crystal	space group	functional	result
tetragonal Au3 Zr2	P4/nmm, #129	r2SCAN	magnetic moment 0.05 μB/atom
hexagonal Ca1 Sr2 Zn6	P6/mmm, #191	r2SCAN	bulk modulus 40 GPa
cubic Cu1 Ga1 Sc1 Y1	F-43m, #216	r2SCAN	unscreened plasma energy of free electrons 3.23 eV; lowest plasmon 13.26 eV; plasmonic quality −ε1/ε2 at 633 nm 0.04; sunlight absorbed by an opaque piece 49 %; daylight through a 10 nm film 33 %; mean interband ε2 from 800 to 2500 nm 29
trigonal Ba1 Na1 O4 P1	P3m1, #156	HSE06	computed least direct gap 6.49 eV; computed band gap with spin-orbit coupling 6.50 eV
monoclinic Li2 Mn1 Np1 S4	P2/m, #10	r2SCAN	electron mass (along b) 3.2 m_e; electron mass (along c) 12 m_e
orthorhombic Cu1 Y6 Zn5	Cmmm, #65	r2SCAN	wavelength (dip in reflectance) 390 nm; reflectance (dip in reflectance) 44 %
orthorhombic Ca6 Mg5 Sr1	Cmmm, #65	r2SCAN	computed band gap 0.00 eV
monoclinic Ca2 In3 Ir2 Zn1	Cm, #8	r2SCAN	volume 21.6 Å³/atom
tetragonal Cr2 La2 O7 Ra1	I4/mmm, #139	r²SCAN+U	nearest neighbours (Cr–O) 1.99 Å; nearest neighbours (La–O) 2.37 Å; nearest neighbours (Ra–O) 2.80 Å
half-Heusler GdPtBi	-	r²SCAN+rVV10	states at the Fermi level per eV per atom of its element (Gd 5d) 0.016; states at the Fermi level per eV per atom of its element (Gd 4f) 0.001; states at the Fermi level per eV per atom of its element (Pt 5d) 0.001; states at the Fermi level per eV per atom of its element (Bi 6s) 0.00; states at the Fermi level per eV per atom of its element (Bi 6p) 0.005
Mg3Pt4Si2	C2/m	r2SCAN	width of hyperbolic range 0.00 eV; mean interband ε2 from 800 to 2500 nm 43
orthorhombic Mo1 Nb15	Cmmm, #65	r2SCAN	mean Bader charge (Nb) 0.05 e; mean Bader charge (Mo) -0.75 e
tetragonal Eu5 Si3	I4/mcm, #140	r2SCAN	nearest neighbours (Si–Si) 2.42 Å; nearest neighbours (Eu–Si) 3.16 Å
orthorhombic Cs1 O1 P1 S2	Immm, #71	r²SCAN+rVV10	energy above hull 42 meV/atom; cohesive energy 4.02 eV/atom; density 2.84 g/cm³
PtZnIn	P-62m	r2SCAN	colour CIELAB (L*) 90; colour CIELAB (a*) 0.00; colour CIELAB (b*) 6; colour CIELAB (C*) 6
orthorhombic In2 Mg1 Sn3	Cmmm, #65	r2SCAN	states at the Fermi level 0.44 per eV per atom
orthorhombic Ga1 Y2 Zn5	Cmcm, #63	r2SCAN	colour CIELAB (L*) 77; colour CIELAB (a*) 3; colour CIELAB (b*) 3; colour CIELAB (C*) 5
monoclinic Ba3 Mg1 O9 W2	C2, #5	r²SCAN+U	shear modulus 77.2 GPa; Young's modulus 196 GPa; Poisson ratio 0.27; density 7.76 g/cm³; hydrostatic bulk modulus 141 GPa; universal anisotropy index 0.06
rhombohedral Ag2 Ba6 Ir1 Pd1	R3, #146	r2SCAN	mean Bader basin volume (Ba) 37.7 Å³; mean Bader basin volume (Ir) 44.8 Å³; mean Bader basin volume (Pd) 45.2 Å³; mean Bader basin volume (Ag) 53.4 Å³
Pd8GeBi2	Immm	r2SCAN	plasma frequency 4.46 eV; rms Fermi velocity 5.68 ×10⁵ m/s; resistivity times mean free path 14.7 ×10⁻¹⁶ Ω m²; lowest plasma frequency 3.52 eV; highest plasma frequency 5.37 eV; resistivity times mean free path along best axis 10.4 ×10⁻¹⁶ Ω m²
triclinic N4 Sn1 Sr4	P-1, #2	r2SCAN	elastic constant (C45) -9.3 GPa; elastic constant (C46) 3.4 GPa; elastic constant (C56) 3.4 GPa
monoclinic Cl12 Mn5 Sr1	C2/m, #12	r²SCAN+U+rVV10	formation energy -1.80 eV/atom
tetragonal Au2 Ba1 O2	I41/amd, #141	r2SCAN	electron effective mass 0.37 m_e
Ti3Cu4In	P4/mmm	r2SCAN	unscreened plasma energy of free electrons 3.53 eV; least unscreened plasma energy over polarisations 2.82 eV; lowest plasmon 13.95 eV; plasmonic quality −ε1/ε2 at 633 nm 0.06; sunlight absorbed by an opaque piece 46 %; daylight through a 10 nm film 33 %